First-principles data

| crystal | symmetry | system | theory | remark | result | measured |
|---|---|---|---|---|---|---|
| ZrVN2 | R-3m | (10-10) surface, 3.6 Å film | r2SCAN | - | DOS within ~0.2 eV of E_F 0.452 states/eV per atom | - |
| Al2 Cu1 Ni1(110) surface | P4/mmm | 8.2 Å film | PBEsol | doubtful | DOS within ~0.2 eV of E_F 0.365 states/eV per atom | - |
| Co1 Ge2 Ni1(010) surface | Pmc21 | 17.6 Å film | r2SCAN | - | DOS within ~0.2 eV of E_F 0.337 states/eV per atom | - |
| Ba1 Fe2 S4(100) surface | I4/m | 3.6 Å film | LDA | doubtful | DOS within ~0.2 eV of E_F 1.326 states/eV per atom | - |
| AuInSn | - | (110) film, about 9 Å thick, with Bi for the outermost In | WC | - | DOS within ~0.2 eV of E_F 0.537 states/eV per atom | - |
| L12 CuNi3 | - | - | r2SCAN | doubtful | DOS within ~0.2 eV of E_F 0.881 states/eV per atom; average electron speed at the Fermi level 3.555 10⁵ m/s; spin polarization near the Fermi level -64.21 % | - |
| ZrTi3N4 | C2/m | (010) surface, 7.6 Å film | PBEsol | - | DOS within ~0.2 eV of E_F 0.514 states/eV per atom | - |
| Nb4 Ru5 Ta1(100) surface | C2/m | 6.6 Å film | PBEsol | - | DOS within ~0.2 eV of E_F 0.905 states/eV per atom | - |
| Ga2 Nb3(100) surface | P4/mbm | 10.4 Å film | PBEsol | - | DOS within ~0.2 eV of E_F 0.774 states/eV per atom | - |
| Hf1 Sn1 | - | (11-20) thin film, about 8 Å thick, with Rh for the outermost Hf | LDA (VWN) | - | DOS within ~0.2 eV of E_F 0.594 states/eV per atom | - |
| TaMo | Cmmm | (100) surface, 8.0 Å film | PBEsol | - | DOS within ~0.2 eV of E_F 1.101 states/eV per atom | - |
| Cu1 Ga1 O1 S1(11-20) surface | P3m1 | 6.9 Å film | PBEsol | doubtful | DOS within ~0.2 eV of E_F 0.218 states/eV per atom | - |
| In2 Pd1(010) surface | I4/mmm | 9.1 Å film | PBEsol | doubtful | DOS within ~0.2 eV of E_F 0.467 states/eV per atom | - |
| NiFe | P4/mmm | - | PBEsol | - | DOS within ~0.2 eV of E_F 1.190 states/eV per atom; spin polarization near the Fermi level -58.70 %; maximum site-projected spin moment 2.523 μ_B | Fe0.5Ni0.5 (alloy, Fm-3m): ordered moment 2.6 μB (for Fe, neutron diffraction and magnetometry) |
| Ge1 Si1 Ti2(010) surface | C2/m | 5.4 Å film | r²SCAN+SOC | - | DOS within ~0.2 eV of E_F 0.825 states/eV per atom | - |
| theta-CuGa2 | P4/mmm | (001) surface, 11.5 Å film | rSCAN | - | DOS within ~0.2 eV of E_F 0.376 states/eV per atom | - |